Computed values

rev-vdW-DF2 on r2SCAN+rVV10 geometries run on single Pb atom on S-deficient freestanding monolayer 1T-ZrS2, one S atom removed from the top surface (remark: not checked against measurements) finished: activation energy for passing through the sheet from above, starting from the landing site = 3.58 eV, energy barrier for penetration through the sheet from below, measured from the landing site = 2.82 eV
rev-vdW-DF2 on r2SCAN+rVV10 geometries run on single Sc atom on S-deficient freestanding monolayer 1T-HfS2, one S atom removed from the top surface (remark: not checked against measurements; may not be converged) finished: activation energy for passing through the sheet from above, starting from the landing site = 2.08 eV, energy barrier for penetration through the sheet from below, measured from the landing site = 2.17 eV
RPBE on r2SCAN+rVV10 geometries run on one Nb atom on free-standing graphene with a divacancy rebuilt as three pentagons and three heptagons (remark: not checked against measurements) finished: energy barrier for passing through the monolayer from the landing site = 3.30 eV
r2SCAN+rVV10 run on one Sn atom on free-standing monolayer 1H-MoTe2 with one Te vacancy in the upper face (remark: not checked against measurements; assumes that the spin changes freely) finished: activation energy for passing through the sheet from above, starting from the landing site = 4.43 eV, energy barrier for penetration through the sheet from below, measured from the landing site = 1.97 eV
HSE06+rVV10 on r2SCAN+rVV10 geometries run on Ta/1H-MoSe2 free-standing monolayer with a four-Se vacancy cluster made of two adjacent empty columns (one Ta atom) (remark: not checked against measurements; a trap on the path costs more to leave; leaving the opening costs more) finished: energy barrier for passing through the monolayer from the landing site = 0.37 eV
r2SCAN+rVV10 run on V adatom on free-standing 1L 1H-MoSe2 with one top-face Se atom exchanged for O (remark: not checked against measurements; a trap on the path costs more to leave; assumes that the spin changes freely) finished: activation energy for passing through the sheet from above, starting from the landing site = 2.00 eV, energy barrier for penetration through the sheet from below, measured from the landing site = 1.55 eV
r2SCAN+rVV10 run on Cs adatom on free-standing 1L 1H-WSe2 with one top-face Se atom exchanged for O (remark: not checked against measurements) finished: activation energy for passing through the sheet from above, starting from the landing site = 10.92 eV, energy barrier for penetration through the sheet from below, measured from the landing site = 10.30 eV
HSE06-D3(BJ) on r2SCAN+rVV10 geometries run on one S atom on free-standing monolayer 1H-MoS2 with O in place of one S of the upper face (remark: r2SCAN+rVV10 missed the one such barrier measured; bonds of the sheet break open; the guest pulls one of the sheet's atoms from its place; the atom probably desorbs more easily than it passes; changing places with one of the sheet's atoms may be far easier; partly strain, at r2SCAN+rVV10's lattice constant) finished: penetration barrier from the landing site, approaching from above = 5.26 eV, penetration barrier from the landing site, approaching from below = 5.27 eV